When F occupying the oxygen site in a-InGaZnO4 (at an O site originally bonded to Ga at 1.84 Å, Ga at 1.88 Å, Zn at 2.03 Å) is calculated with DD-PBE0 (remark: a learned potential made the glass; not checked against measurements; one site in one model; includes a lasting rearrangement of the glass), the trap depth E_c − E_t (1+/1−) is -0.73 eV.